DFT results

[HISS] monoclinic CdAg2SiS3Se [Cm], As atom occupying a Se lattice site, site fraction 1/4: computed occupied-unoccupied gap = 1.276 eV, total spin moment per cell = 1 μ_B, highest spin magnetic moment among all atomic sites = 0.324 μ_B
[HSE] Ba2Ag6As5 [I4/mmm], neutral Ag vacancy (4-fold site), 26-atom cell: electronic density of states near the Fermi level (within about 0.4 eV) = 0.233 states/eV per atom
[r²SCAN] InGaAl8P8Sb2 [C2]: hole effective mass (harmonic mean over directions) = 0.338 m0, mixing enthalpy with respect to Imm2 InAl4P4Sb and Imm2 GaAl4P4Sb = 1.242 meV/atom
[r²SCAN] Ti3Cu2Ga [P4/mmm], (110) surface, 5.9 Å film: E_surf = 1.81 J/m2
[HSE] BaAgCuS2 [Cmme]: computed electronic band gap = 2.10 eV
[HSE] orthorhombic SnCoTi [Pnma], (100) face, 12.4 Å thick layer: computed electronic band gap = 0.00 eV
[r²SCAN] CdZn3Se2Te2 [R3m]: average electron effective mass = 0.11 m0
[HSE] Zr2B [R3m]: computed electronic band gap = 0.00 eV
[rVV10] BaZn2GeSi [I4mm], La substituting for Ba, 1 in 5: electronic density of states near the Fermi level (within about 0.4 eV) = 0.273 states/eV per atom
[sX-LDA] ScAlGe [Cmcm], (100) surface, 9.8 Å film: computed electronic band gap = 0.00 eV
[r²SCAN] Ba2As, thin (100)-oriented layer, ca. 10 Å thick: vacuum work function = 2.03 eV
[vdW-DF-cx] Pd2SrSi2, thin (100)-oriented layer, approximately 8 Å thick, with Zn on the outermost Pd sites: electronic density of states near the Fermi level (within about 0.2 eV) = 0.364 states/eV per atom